Calculated properties

DD-PBE0 run on two-H O-vacancy complex in a-InGaZnO₄ cooled at 3×10¹² K s⁻¹, EF − E_CBM = 0, vs. ½O₂ and ½H₂ (remark: a learned potential made the glass; not checked against measurements) finished: standard deviation over sites of the formation energy (charge +2) = 0.46 eV, standard deviation over sites of the formation energy (charge 0) = 0.48 eV